Computed values

| formula | case | theory | result |
|---|---|---|---|
| B-doped m-ZrO2 (P21/c), 6.25 cat% B, with 1.56% compensating O vacancies | σ = 0, single SQS configuration, Zr30B2O63 | r2SCAN+rVV10 | cell angle beta 99.0 deg; average volume per cation 35.08 Å³ |
| m-Hf0.5Zr0.5O2 (P21/c) | on a (101) polar-phase template at +3% epitaxial strain, in its own energetically favored orientation, one Hf16Zr16O64 quasirandom configuration | r2SCAN+rVV10 | cell angle beta 95.6 deg; average volume per cation 33.22 Å³; average in-plane normal stress, (σ1 + σ2)/2, tension positive -7.6 GPa |
| m-HfO2 (P21/c) | pinned to the (101) surface mesh of the polar phase at +3% biaxial strain, own lowest-energy film orientation | r2SCAN+rVV10 | cell angle beta 95.6 deg; average volume per cation 32.82 Å³; average in-plane normal stress, (σ1 + σ2)/2, tension positive -8.4 GPa |
| Ce-doped m-Hf0.5Zr0.5O2 (P21/c), 6.25 cat% Ce | on a (001) polar-phase template at -2% epitaxial strain, in its own energetically favored orientation, one Hf15Zr15Ce2O64 quasirandom configuration | r2SCAN+rVV10 | cell angle beta 97.7 deg; average volume per cation 34.13 Å³; average in-plane normal stress, (σ1 + σ2)/2, tension positive -9.7 GPa |